First-principles data

| crystal | space group | system | theory | remark | result |
|---|---|---|---|---|---|
| reaction AlH(CH3)2* → Al(CH3)2* + H* on Al-terminated γ-TiAl(110) precovered with 4.4 N(CH3)2 per nm² | - | 1.37 nm² surface supercell | optB88-vdW//rev-vdW-DF2 | the same calculation in rev-vdW-DF2 missed its lab check on clean surfaces' barriers; the layer rearranges into a higher form than its reference, and a lower one may exist | E_a,rev (from separately adsorbed products) 1.02 eV; TS energy vs. gas-phase reactant -0.75 eV; difference in gas-referenced transition-state energy between the covered and clean surfaces (covered − clean) 0.70 eV |
| amorphous GeSe | - | reaction Ge-Ge + HCl → Ge-Cl + H-Ge of one molecule with one Ge-Ge bond, at one 2.5 Å bond picked as typical, with the attacked Ge bonded to 3 Se and 1 Ge, and the leaving Ge to 4 Ge at angles of 82°, 107° and 112° to the bond | rev-vdW-DF2 on r2SCAN+rVV10 geometries | barely checked against measurements; a learned potential made the glass; other bonds change too; probably about 0.2 eV too low, to judge by coupled cluster on molecules | E_TS (vs. free gas + empty glass) 1.52 eV; activation energy relative to the molecule's lowest-energy state next to the bond 0.93 eV |
| surface reaction SiH₃N(CH₃)₂_ad → SiH₂N(CH₃)₂_ad + H_ad on Si-terminated Mo₃Si(110) in the presence of 17.7 coadsorbed Mo per nm² | - | 1.35 nm² surface supercell | harmonic transition-state theory on RPBE//rev-vdW-DF2 | it may split as it lands; the saddle is mainly another motion than the bond's breaking; may be too fast, as any rise to the separated fragments isn't counted | log10 of the rate constant of the forward reaction in s⁻¹ at 200 °C 8.8; log10 of the rate constant of the forward reaction in s⁻¹ at 300 °C 9.5; log10 of the rate constant of the forward reaction in s⁻¹ at 400 °C 10.0 |
| alpha-quartz silica | - | F-vacancy pair (F_O–V_O), net spin moment: 0 μB for charge +3, 1 μB for charge +2, metastable defect configuration for charge +2 | HSE06 hybrid DFT | one charge is never the lowest (negative U); the pair isn't bound at some charges; an unsure charge correction | ΔQ (+3/+2) 9.38 amu^½ Å; largest single-atom relaxation between charge states +3 and +2 1.01 angstrom |
| hafnon (hafnium silicate) | - | Al-vacancy pair (Al_Si–V_O), charge 0, spin 1/2, about Cs symmetry, nucleus: Hf with 7 O at 2.06 to 2.21 Å, 3.05 Å from the atom with the most spin | HSE06 hybrid DFT | the isotropic part lacks core polarization | isotropic component of the ¹⁷⁷Hf hyperfine tensor 10.5 MHz; dipolar ¹⁷⁷Hf hyperfine coupling constant T (A∥ = a_iso + 2T) 4.46 MHz |
| a-InZnO (In:Zn = 1:2) | - | Zn atom (bonded to 4 O; 3.69 Å from the defect) at an O vacancy holding two H (charge +2; as one H on metal and a hydroxyl; the missing O was bonded to 1 In and 3 Zn; nearest metals Zn at 1.9 Å, Zn at 2.0 Å, In at 2.2 Å, Zn at 2.2 Å and Zn at 2.8 Å) | r2SCAN meta-GGA | not checked against measurements; a learned potential made the glass; without the cell's charged background, about 0.2 eV higher per unit of positive charge; with the core hole its sign may differ | initial-state Zn 1s core-level binding energy shift relative to the Zn average in the defect-free film 0.07 eV; initial-state ΔBE(Zn 1s) vs. the same atom without the defect -0.06 eV |
| near-interfacial oxygen vacancy in the SiO₂/Si(110) system | - | 5.0 Å into the amorphous SiO2 from interface 1, total charge 0, reaction: Si-Si + H2 → Si-H + H-Si | r2SCAN + harmonic transition-state theory | one path at one site in one model; only H's modes are counted; no tunnelling; not checked against measurements | forward H/D kinetic isotope effect at 125 °C 1.8; forward H/D kinetic isotope effect at 400 °C 1.9; kinetic isotope effect on the reverse rate constant, k_H/k_D, at 125 °C 2.8; kinetic isotope effect on the reverse rate constant, k_H/k_D, at 400 °C 1.9 |
| gaseous CoCl2(NCMe) | - | name: (acetonitrile)dichlorocobalt | B2GP-PLYP-D3(BJ)//ωB97X-D3(BJ) | not checked against measurements; the ion may have a lower form | adiabatic electron affinity for forming the anion as weakly bound fragments 2.26 eV |
| polar orthorhombic (Pca21) HfO2 with Gd on 6.25% of the cation sites and compensating vacancies on 1.56% of the O sites | - | (001) film at -2% biaxial strain, one quasi-random Hf30Gd2O63 cell, uniform polarization reversal with the polar and spacer layers swapping roles | r2SCAN meta-GGA | not checked against measurements | switching barrier E_b 71.8 meV per formula unit; energy of the switched state relative to the initial state, with the dopant sites unchanged 24.9 meV per formula unit; spontaneous polarization P_s (half the switched charge along c) 53.7 μC/cm2 |
| aqueous oxidation of the Si-Si bond of SiH(OSiH3)(SiH3)-SiH3 (a cluster model of silicon's native oxide) by peracetic acid with HF | - | stepwise oxidation by 1 molar preassociated etchant with 3 added explicit waters | ωB97M-V/SMD//B3LYP-D4 | this method missed its lab check | electronic energy of the pre-reaction complex with respect to the separated reactants -24.7 kJ mol⁻¹; E_el(TS1) − E_el(separated reactants) for Si–O bond formation with 3 H transfers 25.6 kJ mol⁻¹; adduct-intermediate electronic energy measured from the reactants at infinite separation 12.5 kJ mol⁻¹; ΔE_TS2 vs. isolated reactants, Si-O formation + Si-Si scission + O-O scission + H transfer 31.2 kJ mol⁻¹; electronic energy of the product complex relative to the isolated reactants -573.9 kJ mol⁻¹ |
| w-aluminum nitride | - | Y-vacancy pair (Y_Al–V_N), charge -2, spin 1/2, about Cs symmetry, nucleus: N with 4 Al at 1.84 to 1.97 Å, 3.73 Å from the atom with the most spin, mean of 2 alike | PBEsol on HSE06 geometries | - | isotropic hyperfine parameter A_iso of ¹⁴N 3.23 MHz; axial part b of the ¹⁴N hyperfine interaction (A∥ = a_iso + 2b) 0.55 MHz; ¹⁴N nuclear quadrupole coupling constant -0.22 MHz; integrated spin magnetization in the atom's Voronoi volume 0.009 electrons |
| zincblende gallium arsenide | No. 216 | C-Si pair (C_As–Si_Ga), charge 0, C3v symmetry, local vibrational mode: the 3rd highest of 4, 2-fold degenerate | r2SCAN meta-GGA | - | proportion of the vibrational mode's kinetic energy localised on the silicon of the defect 0.79; kinetic energy distribution (KED) fraction for the most strongly contributing of 3 As atoms located 2.46 Å from the defect Si 0.04; fraction of the mode's kinetic energy on an As atom 2.46 Å from the defect's Si (2nd largest fraction among 3 such atoms) 0.04; proportion of the vibrational mode's kinetic energy carried by an As neighbour 2.46 Å away from the Si of the defect (3rd greatest share of 3 such neighbours) 0.04; proportion of the vibrational mode's kinetic energy localised on the carbon of the defect 0.03 |
| a Si dangling bond (backed by three Si) with As in place of the Si near the interface of HfO2 on Si(001) | - | 0.6 Å into the Si from interface 1, the upper (001) face of Si against HfO2 | HSE06 hybrid DFT | one site in one model; shallow levels aren't counted | Fermi-level-independent charge state within the band gap of Si 0.00 e |
| N_O near the SiO₂/Al₀.₂₅Ga₀.₇₅N heterointerface on the polar faces | - | amorphous SiO₂ on Al₀.₂₅Ga₀.₇₅N(0001̄) (N face), interface no. 2, 2.5 Å from the interface into the SiO₂, site with 2 Si nearest neighbours | HSE06 hybrid DFT | one site in one model | total spin magnetization in charge state -1 0.00 μB; N–Si bond length, the shortest bond of the N atom, in charge state -1 1.699 angstrom; IAO charge of the N atom, charge state -1 -1.10 e |
| HBr/hexagonal La₂O₃(0001) at 3.3 HBr nm⁻², from the clean surface | - | surface unit cell of 1.20 nm² | HSE06//r2SCAN+rVV10 | a rebuilt layer, which a real surface needn't reach | energy of the highest occupied electronic state in the slab's upper half, with the vacuum level at zero -7.00 eV; conduction band minimum of the slab's upper half relative to vacuum -2.00 eV |
| D1a WNi₄ | - | J ⟂ [001] within the (110) surface plane, single crystal, Fuchs-Sondheimer-type diffuse surfaces with p = 0 | r2SCAN + a Boltzmann size-effect model | not checked against measurements; its bulk resistivity comes from a calculation that missed its lab check | resistivity of a 5 nm wide square wire at 295 K 67.0 μΩ cm; resistivity of a 10 nm wide square wire at 295 K 49.2 μΩ cm; resistivity of a 20 nm wide square wire at 295 K 40.4 μΩ cm |
| amorphous InGaZnO₄ with a surface OH density of 6.9 nm⁻² | - | band of the O-H stretch of OH bonded to Ga and In (2 modes per cell) at the reacting site before the step O-H* + AlMe3 → O-AlMe2* + CH4, 1.2 nm² supercell | DFT (PBEsol) | not checked against measurements; one small patch, and a learned potential made the glass | IR intensity per cell with the field normal to the surface 41 km/mol |
| excess nitrogen atom in a-Ta₄N | - | in one cell, at the highest saddle of the easiest endless path, with nearby atoms Ta 2.02, Ta 2.12, Ta 2.15, Ta 2.33, Ta 2.33 Å away, without zero-point energy | RPBE on rescaled r2SCAN geometries | not checked against measurements; exchange with the host's own atoms wasn't searched, and may be easier; for H in metallic glasses such barriers are mostly above the measured ones; a learned potential made the glass | energy barrier to permeation per permeating atom measured from gas-phase N₂ -0.24 eV; diffusion activation energy 2.04 eV |
| polar orthorhombic HfO₂ (space group 29) with cation-site Be at 3.12% and compensating O vacancies on 1.56% of the O sublattice | - | lattice-matched to the polar phase's (001) plane under 0% biaxial strain, own minimum-energy orientation, cation disorder from a single Hf₃₁BeO₆₃ SQS | r2SCAN+rVV10 | - | effective CN of Be 3.0; d_mean(Be), bond length 1.566 angstrom; effective CN of Hf 6.7; d_mean(Hf), bond length 2.126 angstrom; effective CN of O 3.3; d_mean(O), bond length 2.100 angstrom |
| reaction Zr(N(CH3)2)3Cp(g) + 9/2 SiH2Cl2(g) → ZrSi2(s) + 3 CH3NCH2(g) + 5/2 SiCl2(g) + 5/2 C2H4(g) + 3/2 H2(g) + 4 HCl(g) | - | - | rev-vdW-DF2 | this method missed its lab check, putting depositions too far uphill | reaction energy (electronic) 10.28 eV; thermodynamic driving force as ΔG of reaction at 200 °C, each gas at 1 bar 4.27 eV; thermodynamic driving force as ΔG of reaction at 300 °C, each gas at 1 bar 3.12 eV; thermodynamic driving force as ΔG of reaction at 400 °C, each gas at 1 bar 1.97 eV |
| aqueous cleavage of the Ge-Ge bond of Ge(OH)-Ge at a corner of a ten-atom cage cut from germanium and capped with H, as on a (111) face (a cluster model of germanium) by HF | - | 3 additional explicit water molecules, 1 M etchant, associative mechanism | ωB97M-V/SMD//B3LYP-D4 | this method missed its lab check | electronic energy of the pre-reaction complex with respect to the separated reactants -39.9 kJ mol⁻¹; electronic energy of the first transition state (Ge-F bond formation) relative to the separated reactants 44.8 kJ mol⁻¹; E_el(INT1, adduct) − E_el(separated reactants) 32.7 kJ mol⁻¹; relative electronic energy of the second intermediate (bond cleaved, new group at the center, separated reactants set to zero) 72.5 kJ mol⁻¹; electronic energy change from the separated reactants to transition state 3 (hydrogen transfer) 89.2 kJ mol⁻¹; electronic energy of the product complex relative to the isolated reactants -42.7 kJ mol⁻¹ |
| H-capped Ge(111) (every first-layer Ge bearing a single H) | - | ordered monolayer of the alkyne C12H5F17 (Ge-H* + R-C≡CH → Ge-CH=CHR*, R = 1H,1H,2H,2H-perfluorodecyl), coverage 2.89 molecules nm⁻², 2 per surface cell | optB88-vdW on rev-vdW-DF2 geometries | this kind of calculation missed its lab check; such changes were mostly too negative | surface-dipole contribution to the work function change on coating (vacuum-level step, no band bending) 0.91 eV |
| Rh(CH2CHCHCH2)Cp adsorbed on Rh(211) precovered with 7.9 NH per nm² | - | 1.78 nm² surface supercell | rev-vdW-DF2 | - | longest rhodium-carbon bond length in the adsorbate 2.28 angstrom; maximum C–C bond distance in the adsorbate 1.44 angstrom |
| gaseous GaH2(SMe) | - | name: dihydrido(methanethiolato)gallium | binary-encounter-Bethe (BEB) theory on G0W0 levels//ωB97X-D3(BJ) | not checked against measurements | total electron impact ionisation cross-section at 10 eV 0.111 Å²; total electron impact ionisation cross-section at 12 eV 0.810 Å²; total electron impact ionisation cross-section at 15 eV 2.27 Å²; total electron impact ionisation cross-section at 20 eV 4.94 Å²; total electron impact ionisation cross-section at 30 eV 8.38 Å²; total electron impact ionisation cross-section at 50 eV 10.8 Å² |